First-principles data

HSE06 ΔSCF on r²SCAN+rVV10 geometries run on hydroxylated m-ZrO2(-111) at a bridging OH coverage of 4.5 nm⁻², surface Zr atom (bonded to 6 O; 1.4 Å below the adsorbate-free surface's top heavy atom) beside the adsorbed product of the step OH* + MeSO3H → O3SMe* + H2O, at a coverage of 0.75/nm² (remark: its lab check passed, but had no case like this; its calibration, in a metal, may not carry over; the product may have lower forms; less sure for a transition metal in a compound) finished: Zr 3d5/2 binding energy (referenced to the vacuum level of the adsorbate-free surface, calibrated to one measured line) = 186.55 eV